At the r2SCAN on HSE06 geometries level, a nearest-neighbor F_O–Ta_Hf pair in ordered Hf0.5Zr0.5O2 [Pc, No. 7] (polar orthorhombic phase, Hf and Zr in alternate (001) planes, charge -1, spin 1/2, on the O site with 2 Hf and 2 Zr at a mean 2.19 Å, about C1 symmetry, nucleus: O with 2 Zr at 2.04 to 2.21 Å and 1 Hf at 2.11 Å, 3.56 Å from the atom with the most spin) (remark: this charge is never the stable one; in a test radical the isotropic part was over 25% off the all-electron value) shows an isotropic ¹⁷O hyperfine coupling a of -11.0 MHz and an axial ¹⁷O hyperfine coupling b (A∥ = a + 2b) of -2.98 MHz.
At the HSE06 level, Ca on Hf's site next to Ta on Hf's site in monoclinic HfO2 [P21/c] (charge 0, spin 1/2, about C1 symmetry, nucleus: O with 1 O at 2.12 Å and 4 Hf at 2.21 to 2.36 Å, 2.12 Å from the atom with the most spin) (remark: this charge is never the stable one) shows an isotropic ¹⁷O hyperfine coupling a of -71.2 MHz, an axial ¹⁷O hyperfine coupling b (A∥ = a + 2b) of -60.1 MHz, a quadrupole coupling eQVzz/h of ¹⁷O of -5.73 MHz, a field-gradient asymmetry η of 0.03, a net spin on the atom (in its Voronoi cell) of 0.365 electrons and a net s spin on the atom (in its PAW sphere) of 0.011 electrons.